Simulation summary

Q: What does DFT (r2SCAN) give for As2MoS2Sc2 (space group R3m)?
A: The magnetization M is 0.00 μB/atom.

Task: estimate the r²SCAN+rVV10 result for a (100)-oriented Ag2AuGe5P6 surface (space group I-42m).
Answer: workfunction 4.86 eV

Task: estimate the DFT (r2SCAN) result for calcite-type gallium borate (temperature: 300).
Answer: r2SCAN-BTE phonon thermal conductivity at 300 K, maximised over all directions 17.49 W/m-K, isotopically pure average lattice thermal conductivity at 300 K (r2SCAN, BTE) 17.46 W/m-K, 4-phonon to total scattering rate ratio for heat-carrying modes (phonon BTE, r2SCAN, 300 K) 2.9 %, Λ at κ_cum/κL = 0.5 (r2SCAN phonon BTE, 300 K) 38.8 nm, a-axis lattice thermal conductivity at 300 K (r2SCAN, phonon BTE) 16.93 W/m-K and lattice thermal conductivity along the b axis at 300 K (BTE, r2SCAN) 16.93 W/m-K

Task: estimate the DFT (r2SCAN) result for AgBa4GeHgSb (space group R3m).
Answer: mass density 6.19 g/cc, signed distance to the hull of all other phases (positive above) 44 meV per atom and atomization energy per atom 2.99 eV/atom

Q: What does r²SCAN+rVV10 give for Os4Se5Te3 (space group Pm)?
A: The elastic shear modulus is 93 GPa and the modulus of elasticity is 231 GPa.

Task: estimate the DFT (r2SCAN) result for LiCdInP2 (space group P-4m2).
Answer: mass density 4.55 g/cc, signed distance to the hull of all other phases (positive above) 66 meV per atom and atomization energy per atom 2.79 eV/atom

Q: What does Boltzmann equation in PET-MAD, on a structure that the potential relaxed and DFT didn't give for sodium orthovanadate (Na3VO4) (space group Pmn21) (temperature: 300)?
A: The Tr(κL)/3 at 300 K (BTE, ML interatomic potential) is 3.28 W/m-K, the lattice thermal conductivity along the most conductive direction at 300 K from the Boltzmann transport equation with a machine-learned potential is 3.73 W/m-K, the MLIP-BTE phonon thermal conductivity at 300 K, minimised over all directions is 2.54 W/m-K, the κph anisotropy ratio (max/min, 300 K, MLFF + BTE) is 1.47, the isotropic average of κl at 300 K in the absence of isotopic disorder (MLFF-based Boltzmann transport calculation) is 3.28 W/m-K and the mean relative phonon linewidth at 300 K (BTE, machine-learning potential) is 4.32 %.

Task: estimate the r²SCAN+U result for K4MnO14V4Zn (space group P42/m) (remark: the magnetic order is undecided).
Answer: magnetization M 0.00 μB/atom

Task: estimate the DFT (r2SCAN) result for Hf3N6TaTi2 (space group P63/mmc).
Answer: formation energy from the elements -1.74 eV/atom

Q: What does r²SCAN+rVV10 give for S2Sb2Te (space group R3m)?
A: The compression modulus is 37 GPa.

Q: What does r²SCAN, with independent particles give for MoN4Nb3 (space group P-6m2)?
A: The film extinction coefficient at 365 nm is 2.30 and the Re(ñ) of the film at 365 nm is 3.94.

Q: What does hybrid DFT (HSE06) give for OSeZr (space group P213)?
A: The calculated E_gap is 2.95 eV.

Q: What does r²SCAN+U give for CuOTl (space group I41/a)?
A: The cell volume per atom is 19.7 Å3/atom.

Q: What does G0W0 with the Bethe-Salpeter equation (from r²SCAN) give for F6GeO18S6Se2Te2 (space group P-1)?
A: The calculated optical gap E_opt from G_0W_0 plus the Bethe-Salpeter equation is 2.12 eV, the lowest zero-momentum exciton energy EX (G0W0/BSE) is 2.12 eV and the calculated exciton binding energy included in the optical gap is 1.59 eV.

Task: estimate the r²SCANh, of the electrons alone, at long wavelengths result for KLiSn2Te3 (space group P63mc).
Answer: birefringence δ 1.041 and refractive index (RI) 3.376

Q: What does revTPSS give for BaOs2Si2 (space group Fddd)?
A: The magnetization M is 0.00 μB/atom.

Q: What does DFT (r2SCAN) give for HfTi4W3 (space group R-3m)?
A: The cell volume per atom is 17.0 Å3/atom.

Task: estimate the Ziman's formula (on r²SCAN's electron-phonon coupling, with PBEsol's spin-orbit correction) result for AlB2-type thorium disilicide (spin-orbit: if heavy).
Answer: d ln ρe-ph/dT at T = 300 K (r2SCAN, SOC-corrected where applicable) 0.391 % per K

Q: What does Ziman's formula (on r²SCAN's electron-phonon coupling, with PBEsol's spin-orbit correction) give for AsIn2Te (space group R-3m) (spin-orbit: if heavy)?
A: The d ln ρe-ph/dT at T = 300 K (r2SCAN, SOC-corrected where applicable) is 0.348 % per K.

Q: What does DFT (r2SCAN) give for a (1-10)-oriented As4Br2Cl4F7K3O surface (space group P1)?
A: The specific surface energy is 0.18 J/m².

Experimentally, TiSi2 (Cmcm) has a density of 3.9 g/cm³ (C49).
Q: What does r²SCAN+rVV10 give for C49 TiSi2 (space group Cmcm)?
A: The mass density is 4.09 g/cc, the signed distance to the hull of all other phases (positive above) is -31 meV per atom, the atomization energy per atom is 5.43 eV/atom and the total DOS at the Fermi energy is 0.24 per eV per atom.

Task: estimate the DFT (r2SCAN) result for L12 AlCu3.
Answer: smallest principal value of ħω_p 9.02 eV, plasma frequency anisotropy ωp,mid/ωp,max along the principal axes 1, −ε′/ε″ (633 nm) 5.17, R(633 nm) 89 % and reflectance difference between polarizations at 633 nm 0 points

Q: What does r²SCAN+U give for copper aluminate (CuAl2O4) (space group I41/amd)?
A: The largest local moment is 0.75 μ_B, the magnetization is 0.00 T and the FM stabilisation energy against the most favourable competing order is -4 meV per magnetic atom.

Q: What does Boltzmann equation in PET-MAD, on a structure that the potential relaxed and DFT didn't give for Ba2O5W (space group Pnma) (temperature: 300)?
A: The κC/(κP + κC) at 300 K (phonon BTE, ML potential) is 23.96 %, the four-phonon scattering fraction for heat-carrying phonons at 300 K (BTE, MLIP) is 6.4 %, the phonon mean-free-path at a normalised accumulated thermal conductivity of 0.5 at 300 K (Peierls–Boltzmann equation, ML interatomic potential) is 6.2 nm, the 300 K lattice thermal conductivity (LTC) along a from the Peierls–Boltzmann equation using a machine-learned potential is 1.39 W/m-K, the lattice thermal conductivity κb at 300 K from BTE calculations with an ML potential is 2.42 W/m-K and the phonon thermal conductivity along the c axis at 300 K from the BTE with an ML potential is 1.31 W/m-K.